compound & symmetry & functional & result \\
\hline
rhombohedral Pa$_{2}$PoO$_{7}$ & R-3m & DFT (r2SCAN) & distance to the convex hull 25 meV/atom; cohesive energy (E$_{coh}$) 6.48 eV per atom; density 9.61 g/cm^3; formation energy with SOC -2.940 eV per atom \\
orthorhombic Cs$_{2}$ZrP$_{2}$ & Ibam & r²SCAN+rVV10 & volume 37 Å3/atom \\
cubic Fe$_{2}$NbSn & Fm-3m & DFT (r2SCAN) & net spin moment 0.0 μB/atom \\
hexagonal Mg$_{3}$RhCu$_{2}$In$_{3}$ & P-62m & DFT (r2SCAN) & volume-specific absorption cross-section σ$_{abs}$/V of a small sphere in H₂O (400–700 nm) 13 μm²/μm³; volume-specific absorption cross-section σ$_{abs}$/V of a small sphere in H₂O (700–1350 nm) 2.9 μm²/μm³ \\
hexagonal LaAuSi & P6$_{3}$/mmc & DFT (r2SCAN) & modulus of rigidity 46.2 GPa; Young's modulus of elasticity 119 GPa; Poisson coefficient 0.29; density 8.61 g/cm^3; modulus of hydrostatic compression 92.1 GPa; universal anisotropic index 0.28 \\
Chevrel-phase DyMo$_{6}$S$_{8}$ & - & DFT (r2SCAN) & Dy 5d contribution to N(E$_{F}$) in states per eV per Dy atom 0.13; Mo 4d contribution to N(E$_{F}$) in states per eV per Mo atom 0.64; S 3p contribution to N(E$_{F}$) in states per eV per S atom 0.17 \\
Sn$_{2}$Mg$_{2}$K$_{3}$Rb & Pm & r²SCAN shifted to the HSE06 gap & index of refraction at 589 nm along a principal axis tilted 46° from a 3.91; refractive index at 589 nm at 33° to the c axis 2.38; refractive index along the b axis at 589 nm 3.69 \\
Y2Hf4Al3N3 & C2/c & DFT (r2SCAN) & magnetisation μ$_{0M}$ 0.025 T; spin polarisation P(E$_{F}$) 26 % \\
Cd3TeS2 & Fdd2 & r²SCAN+rVV10 & conduction-band density-of-states effective mass 0.13 m₀; effective conduction band density of states (300 K) 1.1e+18 cm^-3; ΔE to next CB 1.59 eV; hole eff. mass 0.87 m₀; hole density-of-states effective mass 0.96 m₀; effective DOS N$_{v}$ (T = 300 K) 2.4e+19 cm^-3 \\
trigonal MgRhTeO$_{6}$ & P-31c & DFT (r2SCAN) & logarithmic derivative of the magnetic moment with respect to volume 0.06; modulus of hydrostatic compression 125 GPa \\
trigonal Bi$_{4}$CdSe$_{7}$ & P-3m1 & r²SCAN+rVV10 & average Bader volume per Bi atom 24.1 Å^3; average Bader volume per Cd atom 18.1 Å^3; average Bader volume per Se atom 31.6 Å^3 \\
In8Se & I4/mmm & DFT (r2SCAN) & free-carrier plasma energy without interband screening 5.85 eV; smallest principal value of unscreened ħω_p 5.52 eV; lowest plasmon excitation energy 11.67 eV; plasmonic FOM (−Re ε/Im ε) at 633 nm 1.2; solar absorptance α$_{s}$ (opaque) 19 %; light transmittance τ$_{v}$ of a 10 nm layer 16 % \\